Calculated properties

tetragonal KRb3Ag4Se4 [I4mm], shear strain of +3.6% between the [001] and [110] directions by MACE-MPA-0 (machine-learned potential) (remark: without LO-TO splitting) → highest zone-center phonon 128 cm-1
HfO2 [Pca21], +1% biaxial strain in the (100) plane by DFT-r2SCAN → longest distance from Hf to its first shell of neighbours 2.254 Å, strain normal to the (100) plane -0.662 %